According to HSE06, RbGaSe2 (I4/mcm) has a calculated electronic band gap of 3.16 eV. At the r²SCAN level, the (110) surface of cubic BaZrO3 (Pm-3m) (remark: on (110), nearest to O and Zr) shows a r2SCAN final-state (FS) energy of H$_{2}$ split into neighbouring adsorbates of -0.70 eV. According to PBEsol, WNiB (Pnma) has a net magnetization of 0.00 μB per atom. According to r2SCAN+rVV10, CsLaSi$_{2}$Te$_{2}$O$_{12}$ (P-3) has a formation energy of -2.26 eV per atom. At the r2SCAN+rVV10 level, Fr2O (Fd-3m) shows a formation energy of -1.15 eV per atom. According to r2SCAN+U, FeVSi$_{2}$O$_{6}$ (Pna2$_{1}$) has an energy of the lowest non-ferromagnetic order relative to the ferromagnetic state of -68 meV per magnetic atom. At the r²SCAN level, the (311) surface of Mg5Zn2O7 (C2/m) shows an ionisation energy of 5.26 eV. At the HSE06 level, NaLi$_{3}$Cd$_{2}$In$_{4}$S$_{10}$ (P2$_{1}$) shows a calculated direct band gap of 3.04 eV and a calculated band gap with SOC of 3.01 eV. According to r²SCAN, the (100) face of SrTa$_{2}$O$_{6}$ (strontium metatantalate) (P4/mmm) (on: cation) has an energy of adsorption of H$_{2}$O at a metal or metalloid ion site of -0.85 eV, an energy of adsorption of NH$_{3}$ at a metal or metalloid ion site of -1.12 eV and a ΔΔE_ads(H$_{2}$O − NH$_{3}$) at a metal/metalloid ion site of 0.27 eV. According to HSE06, Mg$_{2}$Mn$_{3}$O$_{8}$ (P4$_{3}$32) has a formation energy of -2.02 eV per atom. According to r²SCAN, MoIr$_{2}$ (P2$_{1}$/m) has a K$_{0}$ of 355 GPa. According to DD-r2SCANH with spin-orbit coupling, Al$_{2}$GeSiAs$_{2}$O$_{12}$ (Cmm2) has a calculated electronic band gap of 5.70 eV. According to HSE06, CaFe$_{3}$Ti$_{4}$O$_{12}$ (Im-3) (remark: the magnetic order is undecided) has a net magnetization of 0.00 μB per atom. According to r²SCAN, Ag$_{4}$SiO$_{5}$ (I-4) has a volume per atom of 13.9 A^3/atom. At the r2SCAN+rVV10 level, BiMnSbSe$_{2}$S$_{2}$ (P2$_{1}$) shows a formation energy of -0.55 eV per atom. At the an optimally tuned hybrid (PBE-based) level, NaCa$_{3}$AlAs$_{2}$Se$_{2}$ (P2$_{1}$/c) shows a tuned fraction of short-range exact exchange of 31.9 % and a quadratic spread of the Wannier function used to tune the functional of 3.04 Å². According to HSE06+D3, GeSi7C8 (P63mc) has a calculated band gap with SOC of 3.08 eV, a calculated density of 3.70 g/cm³ and an energy above the convex hull of competing phases of 44 meV atom⁻¹. At the r²SCAN level, LuCoSi (P4/nmm) shows a volume per atom of 16.2 A^3/atom. At the r²SCAN level, Mg$_{3}$ZnTe$_{4}$ (P-43m) shows a net magnetization of 0.00 μB per atom. According to r2SCAN+U, Li$_{3}$Fe$_{5}$O$_{8}$ (P2$_{1}$/m) has a calculated density of 4.69 g/cm³ and an energy above the convex hull of competing phases of 26 meV atom⁻¹. According to HSE06, MoO$_{2}$Cl$_{2}$ (dichlorodioxomolybdenum(VI)) (Cmc2$_{1}$) has a calculated direct band gap of 3.31 eV and a calculated band gap with SOC of 3.30 eV. At the r2SCAN+rVV10 level, KInTe2 (I4/mcm) shows a calculated density of 5.01 g/cm³, an energy above the convex hull of competing phases of -93 meV atom⁻¹ and a cohesive energy of 3.03 eV per atom. According to r²SCAN, Ti$_{12}$V$_{24}$CuC$_{30}$ (C2/m) (spin-paired calculation) has a formation energy of -0.73 eV per atom. At the r²SCAN level, the (101) face of Au$_{3}$Zn (R2) shows a work function of 4.89 eV.